| formula | symmetry | system | theory | remark | result |
|---|---|---|---|---|---|
| cubic NiAl | No. 221 | solute Cr atoms, rich limits set by the pure elements or spontaneous vacancies, ignoring other compounds | optB86b-vdW on r²SCAN geometries | the same calculation in r2SCAN missed its lab check; this route is in doubt | Q (V_Ni mechanism, equilibrium, Ni-rich, from the most stable site) 4.86 eV; equilibrium activation energy for diffusion by the Ni vacancy mechanism, relative to its most stable site (Al-rich limit) 2.48 eV |
| orthorhombic Ni2Si | No. 62 | solute Y atoms, rich limits set by the pure elements or spontaneous vacancies, ignoring other compounds | optB86b-vdW on r²SCAN geometries | the same calculation in r2SCAN missed its lab check; this route is in doubt | Q (V_Ni mechanism, equilibrium, Ni-rich, from the most stable site) 3.80 eV; equilibrium activation energy for diffusion by the Ni vacancy mechanism, relative to its most stable site (Si-rich limit) 1.37 eV |
| cubic Ni3Si | No. 221 | solute Pd atoms, rich limits set by the pure elements or spontaneous vacancies, ignoring other compounds | optB86b-vdW on r²SCAN geometries | the same calculation in r2SCAN missed its lab check; this route is in doubt | Q (V_Ni mechanism, equilibrium, Ni-rich, from the most stable site) 2.49 eV; equilibrium activation energy for diffusion by the Ni vacancy mechanism, relative to its most stable site (Si-rich limit) 1.88 eV |